DFT results

compound  symmetry  system  method  result
Ti2Mo2Rh  I4/mmm  (110) surface, 4.4 Å film  HSE06  N(E) within ~0.2 eV of E$_{F}$ 0.862 states/eV per atom
Au$_{2}$Mg$_{4}$Pd(0001)  R$\bar{3}$m, No. 166  slab thickness = 21.9 Å  r2SCAN+SOC  N(E) within ~0.2 eV of E$_{F}$ 0.329 states/eV per atom
SrRh2Zn  -  (11-20) film, about 11 Å thick (on the ordered crystal's own axes)  HSE06  N(E) within ~0.2 eV of E$_{F}$ 0.478 states/eV per atom
BaCd  Pm-3m  (110) surface, 14.7 Å film  PBEsol  N(E) within ~0.2 eV of E$_{F}$ 0.811 states/eV per atom
NbRhRuSc  F$\bar{4}$3m, No. 216  -  r2SCAN+D3(BJ)-ATM  N(E) within ~0.2 eV of E$_{F}$ 0.784 states/eV per atom; Fermi velocity averaged over the Fermi surface 3.337 10⁵ m/s
L12 AuCu$_{3}$(311)  -  slab thickness = 4.5 Å  PBEsol  N(E) within ~0.2 eV of E$_{F}$ 0.335 states/eV per atom
ZrNiGe  P4/nmm  (001) surface, 12.8 Å film  r2SCAN+rVV10  N(E) within ~0.2 eV of E$_{F}$ 0.406 states/eV per atom
AgBPt$_{2}$(11$\bar{2}$0)  R3m, No. 160  slab thickness = 9.1 Å  r²SCAN  N(E) within ~0.2 eV of E$_{F}$ 0.312 states/eV per atom
Ge$_{2}$Ta$_{2}$Ti(100)  P4/mbm, No. 127  slab thickness = 6.7 Å  r²SCAN  N(E) within ~0.2 eV of E$_{F}$ 0.975 states/eV per atom
CoNi$_{2}$(001)  I4$_{1}$/amd, No. 141  slab thickness = 5.2 Å  BEEF-vdW  N(E) within ~0.2 eV of E$_{F}$ 1.471 states/eV per atom; maximum local spin moment 1.951 μ_B
Al$_{3}$Sc$_{5}$(100)  I4/mmm, No. 139  slab thickness = 8.7 Å  r²SCAN  N(E) within ~0.2 eV of E$_{F}$ 1.184 states/eV per atom
NbRh5In4  P4/mmm  (101) surface, 11.9 Å film  HISS  N(E) within ~0.2 eV of E$_{F}$ 0.348 states/eV per atom
RhRu$_{5}$(10$\bar{1}$0)  R32, No. 155  slab thickness = 5.4 Å  r²SCAN  N(E) within ~0.2 eV of E$_{F}$ 1.510 states/eV per atom
AuBaGa(001)  P2$_{1}$3, No. 198  slab thickness = 6.9 Å  r2SCAN+SOC  N(E) within ~0.2 eV of E$_{F}$ 0.523 states/eV per atom
Co2Al3  I4/mmm  -  LDA  N(E) within ~0.2 eV of E$_{F}$ 0.465 states/eV per atom; near-E$_{F}$ spin polarization -0.98 %; maximum local spin moment 0.515 μ_B
Fe$_{5}$Ir(101)  P4/mmm, No. 123  slab thickness = 10.7 Å  HSE06  N(E) within ~0.2 eV of E$_{F}$ 0.360 states/eV per atom; near-E$_{F}$ spin polarization -29.04 %; maximum local spin moment 3.400 μ_B
CrMo$_{4}$W$_{4}$  Fmmm, No. 69  -  PBEsol  N(E) within ~0.2 eV of E$_{F}$ 0.603 states/eV per atom
CaMgGa2Al  -  (100) film, about 11 Å thick, with In for the outermost Al  PBEsol  N(E) within ~0.2 eV of E$_{F}$ 0.438 states/eV per atom
Ni$_{2}$RhTe$_{6}$(11$\bar{2}$0)  P$\bar{3}$1m, No. 162  slab thickness = 6.7 Å  optPBE-vdW  N(E) within ~0.2 eV of E$_{F}$ 0.765 states/eV per atom
Cu$_{2}$P  -  slab cut parallel to the (111) plane, film thickness ~12 Å  r²SCAN  N(E) within ~0.2 eV of E$_{F}$ 0.429 states/eV per atom
Al$_{3}$Zn(010)  C2/m, No. 12  slab thickness = 4.2 Å  HSE06  N(E) within ~0.2 eV of E$_{F}$ 0.313 states/eV per atom
MnPZr(010)  Pnma, No. 62  slab thickness = 3.6 Å  PBEsol  N(E) within ~0.2 eV of E$_{F}$ 0.870 states/eV per atom; near-E$_{F}$ spin polarization -34.98 %; maximum local spin moment 2.269 μ_B
Fe$_{2}$IrRh$_{6}$(001)  C2/m, No. 12  slab thickness = 19.3 Å  PBEsol  N(E) within ~0.2 eV of E$_{F}$ 1.317 states/eV per atom; near-E$_{F}$ spin polarization 13.09 %; maximum local spin moment 2.959 μ_B
CoNb$_{2}$Ni$_{3}$(10$\bar{1}$0)  P6$_{3}$/mmc, No. 194  slab thickness = 8.2 Å  r²SCAN  N(E) within ~0.2 eV of E$_{F}$ 0.858 states/eV per atom; near-E$_{F}$ spin polarization -20.70 %; maximum local spin moment 1.742 μ_B